Simulation summary

Formula & Space group & Case & Theory & Result \\
\hline
MoTe2O7 & P2_1/c, #14 & - & r2SCAN meta-GGA & square root of the a-axis mean-square displacement of Mo at 298 K 0.113 Å; rms displacement of Mo along the b axis at 298 K 0.091 Å; rms displacement of Mo along c at 298 K 0.087 Å; square root of the a-axis mean-square displacement of Te at 298 K 0.094 Å; rms displacement of Te along the b axis at 298 K 0.095 Å; rms displacement of Te along c at 298 K 0.090 Å \\
ErBi2O4Cl & P4/mmm, #123 & hole-type charge carriers & HSE06 hybrid DFT & Seebeck coefficient at 900 K and a carrier concentration of 1e+18 cm⁻³ 731 μV/K; Seebeck coefficient at 900 K and a carrier concentration of 1e+19 cm⁻³ 533 μV/K; Seebeck coefficient at 900 K and a carrier concentration of 1e+20 cm⁻³ 338 μV/K; Seebeck coefficient at 900 K and a carrier concentration of 1e+21 cm⁻³ 163 μV/K \\
Ag2S & Cmcm & electrons & r2SCAN + spin-orbit coupling & Seebeck coefficient at 300 K and a carrier concentration of 1e+18 cm⁻³ -397 μV/K; Seebeck coefficient at 300 K and a carrier concentration of 1e+19 cm⁻³ -205 μV/K; Seebeck coefficient at 300 K and a carrier concentration of 1e+20 cm⁻³ -60 μV/K; Seebeck coefficient at 300 K and a carrier concentration of 1e+21 cm⁻³ -40 μV/K \\
orthorhombic GeS & - & T = 300 K & r2SCAN+rVV10 & median phonon MFP for thermal transport 24 nm; median group velocity of heat-carrying phonons 2.0 km s⁻¹; thermal-conductivity-weighted median phonon lifetime 11 ps \\
FeOCl & Pmmn, #59 & - & r2SCAN+U+rVV10 & mean Fe on-site force constant 220 N/m; mean O on-site force constant 201 N/m; mean Cl on-site force constant 90 N/m \\
AuGeAs & C2, #5 & hole-type charge carriers & HSE06 + spin-orbit coupling & Seebeck coefficient at 900 K and a carrier concentration of 1e+18 cm⁻³ 72 μV/K; Seebeck coefficient at 900 K and a carrier concentration of 1e+19 cm⁻³ 318 μV/K; Seebeck coefficient at 900 K and a carrier concentration of 1e+20 cm⁻³ 244 μV/K; Seebeck coefficient at 900 K and a carrier concentration of 1e+21 cm⁻³ 109 μV/K \\
MgIr2 & P6_3/mmc, #194 & - & PBEsol + spin-orbit coupling & a-axis resistivity at 300 K 55 uOhm cm; electrical resistivity along the c axis at 300 K 43 uOhm cm \\
Y2ZnS4 & Pnma, #62 & T = 300 K & r2SCAN meta-GGA & a-axis lattice thermal conductivity 3.5 W/mK; b-axis lattice thermal conductivity 5.0 W/mK; κ_L along c 4.9 W/mK \\